DFT results

triclinic indium gallium antimonide In2Ga5Sb7 (space group P1, no. 1) / DFT (LDA) / calculated electronic gap between occupied and empty levels 0.029 eV
eulytine (bismuth orthosilicate), Pd-on-Si substitution, 1 in 6 / DD-PBE0 / calculated electronic gap between occupied and empty levels 2.268 eV / total spin moment per cell 2 μB / maximum atom-resolved spin moment 0.741 μB
cubic magnesium ruthenium hydride Mg2RuH6 (space group Fm-3m, no. 225), neutral vacancy on the Ru sublattice, 72-atom cell / DSH / calculated electronic gap between occupied and empty levels 2.048 eV / total spin moment per cell 2 μB / maximum atom-resolved spin moment 0.137 μB
Ca2MoN3 (space group P-1), C substituting for N (site 2 of 3), 1 in 18 / HSE12s / calculated electronic gap between occupied and empty levels 1.132 eV / total spin moment per cell 1 μB / maximum atom-resolved spin moment 0.200 μB
TlSnCl3 (space group P-1), Ga substituting for Sn, 1 in 6 / DD-PBE0 / calculated electronic gap between occupied and empty levels 1.958 eV / total spin moment per cell 1 μB / maximum atom-resolved spin moment 0.398 μB
Ga3AlAs2Sb2 (space group Amm2) / DFT (LDA) / calculated electronic gap between occupied and empty levels 0.023 eV
orthorhombic Cu2CdSnS2Se2 (space group Fmm2, no. 42), I-on-Se substitution, 1 in 8 / r2SCAN+SOC / calculated electronic gap between occupied and empty levels 0.000 eV
monoclinic Hg7Se3Te4 (space group Cm, no. 8), neutral vacancy on the Se sublattice (site 1 of 3), 42-atom cell / M06-SX / calculated electronic gap between occupied and empty levels 0.157 eV
rhombohedral Sc3BPb (space group R-3m, no. 166) / WC / calculated electronic gap between occupied and empty levels 0.000 eV
orthorhombic SiSn (space group Pmm2, no. 25), C-on-Sn substitution (site 4 of 6), 16.7% C / hybrid DFT (HSE06) / calculated electronic gap between occupied and empty levels 0.000 eV
trigonal SrPtPoO6 (space group P312, no. 149), neutral vacancy on the O sublattice, 27-atom cell / r2SCAN0 / calculated electronic gap between occupied and empty levels 2.250 eV
3R-indium monoselenide, Au-on-In substitution (site 2 of 2), 1 in 14 / DSH / calculated electronic gap between occupied and empty levels 1.036 eV